Simulation summary

[r2SCAN] cubic Y4ON3 (Pm-3m): spin polarisation of the current, negative for the minority spin = 0.00 %, lowest plasma frequency of any direction = 4.43 eV, highest plasma frequency of any direction = 4.43 eV, resistivity times mean free path = 21.2 10⁻¹⁶ Ω m², resistivity times mean free path, along the best axis = 21.2 10⁻¹⁶ Ω m², resistivity times mean free path, along the worst axis = 21.2 10⁻¹⁶ Ω m²
[r2SCAN] Ag3Hg2In (P2/c): spin polarisation of the current, negative for the minority spin = 0.00 %, lowest plasma frequency of any direction = 6.84 eV, highest plasma frequency of any direction = 7.80 eV, resistivity times mean free path = 11.7 10⁻¹⁶ Ω m², resistivity times mean free path, along the best axis = 10.2 10⁻¹⁶ Ω m², resistivity times mean free path, along the worst axis = 13.0 10⁻¹⁶ Ω m²
[r2SCAN] Cu4Zn3Si (R-3m): spin polarisation of the current, negative for the minority spin = 0.00 %, lowest plasma frequency of any direction = 7.89 eV, highest plasma frequency of any direction = 8.12 eV, resistivity times mean free path = 10.2 10⁻¹⁶ Ω m², resistivity times mean free path, along the best axis = 10.0 10⁻¹⁶ Ω m², resistivity times mean free path, along the worst axis = 10.8 10⁻¹⁶ Ω m²
[r2SCAN+rVV10] B2 PdIn: spin polarisation of the current, negative for the minority spin = 0.00 %, root-mean-square Fermi velocity = 11.91 10⁵ m/s, lowest plasma frequency of any direction = 8.07 eV, resistivity times mean free path = 9.0 10⁻¹⁶ Ω m², resistivity times mean free path, along the best axis = 9.0 10⁻¹⁶ Ω m², resistivity times mean free path, along the worst axis = 9.0 10⁻¹⁶ Ω m²
[r2SCAN] B2 LuIr: spin polarisation of the current, negative for the minority spin = 0.00 %, lowest plasma frequency of any direction = 3.96 eV, highest plasma frequency of any direction = 3.96 eV, resistivity times mean free path = 19.8 10⁻¹⁶ Ω m², resistivity times mean free path, along the best axis = 19.8 10⁻¹⁶ Ω m², resistivity times mean free path, along the worst axis = 19.8 10⁻¹⁶ Ω m²
[r2SCAN] hexagonal Ti3Si (P63/mmc): spin polarisation of the current, negative for the minority spin = 0.00 %, lowest plasma frequency of any direction = 2.51 eV, highest plasma frequency of any direction = 3.38 eV, resistivity times mean free path = 15.9 10⁻¹⁶ Ω m², resistivity times mean free path, along the best axis = 11.8 10⁻¹⁶ Ω m², resistivity times mean free path, along the worst axis = 19.3 10⁻¹⁶ Ω m²
[r2SCAN] monoclinic PtZn4 (Cm): spin polarisation of the current, negative for the minority spin = 0.00 %, lowest plasma frequency of any direction = 3.98 eV, highest plasma frequency of any direction = 4.65 eV, resistivity times mean free path = 17.8 10⁻¹⁶ Ω m², resistivity times mean free path, along the best axis = 15.8 10⁻¹⁶ Ω m², resistivity times mean free path, along the worst axis = 20.2 10⁻¹⁶ Ω m²
[r2SCAN] rhombohedral ScRh4Zn3 (R-3m): spin polarisation of the current, negative for the minority spin = 0.00 %, lowest plasma frequency of any direction = 5.12 eV, highest plasma frequency of any direction = 5.28 eV, resistivity times mean free path = 10.9 10⁻¹⁶ Ω m², resistivity times mean free path, along the best axis = 10.8 10⁻¹⁶ Ω m², resistivity times mean free path, along the worst axis = 11.2 10⁻¹⁶ Ω m²
[PBEsol] HfZr2Pd (Cmcm): spin polarisation of the current, negative for the minority spin = 0.00 %
[r2SCAN+D4] trigonal ScTe2 (P-3m1): spin polarisation of the current, negative for the minority spin = 0.00 %, root-mean-square Fermi velocity = 5.62 10⁵ m/s, plasma frequency along a = 4.30 eV, plasma frequency along b = 4.30 eV, plasma frequency along c = 3.36 eV, lowest plasma frequency of any direction = 3.36 eV
[r2SCAN+rVV10] monoclinic SrHf3S6 (C2/m): spin polarisation of the current, negative for the minority spin = 0.00 %, root-mean-square Fermi velocity = 5.88 10⁵ m/s, lowest plasma frequency of any direction = 1.07 eV, resistivity times mean free path = 23.0 10⁻¹⁶ Ω m², resistivity times mean free path, along the best axis = 15.4 10⁻¹⁶ Ω m², resistivity times mean free path, along the worst axis = 244.6 10⁻¹⁶ Ω m²
[r2SCAN+rVV10] cubic TlGeO3 (Pm-3m): spin polarisation of the current, negative for the minority spin = 0.00 %, root-mean-square Fermi velocity = 5.52 10⁵ m/s, lowest plasma frequency of any direction = 4.45 eV, resistivity times mean free path = 14.6 10⁻¹⁶ Ω m², resistivity times mean free path, along the best axis = 14.6 10⁻¹⁶ Ω m², resistivity times mean free path, along the worst axis = 14.6 10⁻¹⁶ Ω m²